Simulation summary

OFR2 run on Zr3NbMg2C2 (P-3m1), P3m1 order with 0% unlike pairs (remark: doubtful: it includes the strain energy of another functional's geometry) finished: total energy with respect to the P3m1 configuration with 17% unlike-atom pairs = 0.656 meV atom⁻¹